aqueous cleavage of the Si-O bond of Si((CH2)3NH2)(OH)2-OSiH3 (a cluster model of a low-k film or a silane's monolayer) by acid hydrolysis with H3O⁺, 1 M etchant, 3 more waters treated explicitly, associative channel / r2SCAN-D4/SMD//B3LYP-D4 (remark: this method missed its lab check) / ΔG of the reactant complex vs. separated reactants (25 °C) -30.6 kJ mol⁻¹ / Gibbs free energy at 25 °C of adduct intermediate Int1 referenced to the infinitely separated reactants 25.0 kJ mol⁻¹ / second-intermediate free energy referenced to the free reactants (adduct, 25 °C) 54.3 kJ mol⁻¹ / G_rel of the product complex (25 °C, reference: infinitely separated reactants) -13.9 kJ mol⁻¹
hydrogen atom adsorbed on Al/Rh-terminated RhAl (110) with Al precoverage of 15.8 per nm², 1.01 nm² surface supercell / RPBE//rev-vdW-DF2 (remark: the same calculation in rev-vdW-DF2 missed its lab check on clean surfaces; the surface itself rearranges) / energy of formation from H₂(g) -0.07 eV / shift in adsorption energy vs. the clean surface (positive if weaker) 0.29 eV
interstitial Si near the interface of HfO2/SiO2 on Si(001), 2.2 Å into the amorphous SiO2 from interface 2, the first interface of SiO2 with HfO2, bonded to 4 O at charge +2, bonded to 2 O at charge 0, Fermi level at the VBM of Si, against Si / HSE06 hybrid DFT (remark: one site in one model; includes a wider rearrangement of the stack; the defect moves or rebonds away from this site; not checked against measurements) / E^f (q = 0) 2.23 eV
zinc-blende indium phosphide, sulfur–hydrogen complex (S_P–Hᵢ), charge 0, C3v symmetry, local vibrational mode: the highest of 4 found about its light atoms, mainly a stretch of In-H / PBEsol at r2SCAN's lattice (remark: the structure may be metastable in r2SCAN; rough, as the stretch pulls hard on its neighbours) / harmonic mode frequency ω (64-site supercell, Brillouin zone sampled at one point) 1272 cm^-1
adsorbed cyclo-CH(CH₂CH₃)CH₂CH₂CH₂CH₂ on the (100) surface of iridium / RPBE//rev-vdW-DF2 (remark: the same calculation in rev-vdW-DF2 missed its lab check) / chemisorption or physisorption energy (negative if bound) 0.36 eV / ΔE_form (ref. CH₄(g) and H₂(g)) 6.03 eV
reaction Rh(acac)(cod)* → Rh(cod)* + acac* on Rh(211) precovered with 5.6 CH3 per nm², 1.78 nm² cell, acac: acetylacetonate, cod: 1,5-cyclooctadiene / harmonic transition-state theory on RPBE//rev-vdW-DF2 (remark: the barrier may be too high, as the path starts above the reactants' lowest state; DFT didn't follow the whole path; may be too fast, as any rise to the separated fragments isn't counted; the reactant is unbound in this method, so this means little) / log10 of the forward rate constant in s⁻¹ at 200 °C 13.0 / log10 of the forward rate constant in s⁻¹ at 300 °C 13.1 / log10 of the forward rate constant in s⁻¹ at 400 °C 13.1
ZrSi2 in Cmcm, free-standing 0.84 nm diameter [001] nanowire, 12 atoms per repeat, as Zr4Si8 / PBEsol on rescaled r2SCAN geometries (remark: this method missed its lab check on elements' work functions) / Φ 3.97 eV
polar orthorhombic (Pca21) HfO2 with Y on 6.25% of the cation sites and H on 3.12% of the anion sites, stress-free, one quasi-random Hf30Y2O62H2 cell, uniform polarization reversal with the polar and spacer layers swapping roles / HSE06 on r2SCAN+rVV10 geometries (remark: another path to the same state is lower) / calculated energy gap (at the transition state) 6.3 eV
hexagonal niobium disilicide (NbSi₂) in P6₂22, isolated [21̄1̄0] nanowire with a diameter of 0.59 nm, made, Nb₃Si₆ per period, 9 atoms in total / r2SCAN meta-GGA (remark: this method missed its lab check on elements' work functions; partly reconstructed from the ideal cut; magnetic here, unlike the bulk, perhaps spuriously) / Φ 4.14 eV
interstitial H near the interface of HfO2 on Ga-terminated GaAs(001), 0.1 Å into the amorphous HfO2 from interface 2, the lower cation-terminated (001) face of GaAs against HfO2, bonded to 1 O at charge +1, bonded to 1 Ga + 1 Hf at charge -1 / HSE06 hybrid DFT (remark: one site in one model; one charge is only metastable; the H stays a proton, with its electrons on the stack's own atoms; this method missed its lab check) / thermodynamic charge-state transition energy (+1/0) from the valence band top of GaAs 1.51 eV / distance below the GaAs CBM of the Fermi level at which charge states +1 and 0 have equal formation energy -0.26 eV / ε(+1/0) − E_VBM, a-HfO₂ 3.71 eV / trap depth below the conduction band of amorphous HfO₂, +1/0 transition 1.85 eV
layered hexagonal (held flat) GaN with Sr on 25% of the cation sites and Ti on 25% of the cation sites, stress-free, one quasi-random Ga24Sr12Ti12N48 cell / r2SCAN meta-GGA (remark: not checked against measurements) / total energy difference with respect to the wurtzite phase 275.9 meV per formula unit
InGaZnO₄ glass, reaction Ga-O + CH3OH → Ga-OCH3 + H-O of one molecule with one Ga-O bond, at one 1.85 Å bond picked as typical, with the attacked Ga bonded to 4 O, and the leaving O to 1 Ga, 1 Zn and 1 In at angles of 112° and 119° to the bond / r2SCAN+rVV10 (remark: this method missed its lab check on reaction energies; a learned potential made the glass; other bonds change too; the search is unsure in glasses with a metal; the molecule falls apart with no barrier; the attacked bond doesn't fully break) / net reaction energy E_rxn (reference: molecule in vacuum and empty glass matrix, negative values favorable) 1.88 eV